First-principles data

[r2SCAN molecular dynamics] bare Pt(111), one impact of a neutral 6.8 eV Xe atom, incident at 45° from the normal, on a line that passes 1.84 Å from Pt at the top and 1.91 Å from Pt at the top, slab at 0 K (remark: not checked against measurements; one trajectory, not a mean): kinetic energy of the reflected Xe = 4.01 eV, share of its energy that the reflected Xe keeps = 58.9 %, exit angle of the reflected Xe (from the normal) = 55 degrees, scattering angle of the reflected Xe (from its incident direction) = 81 degrees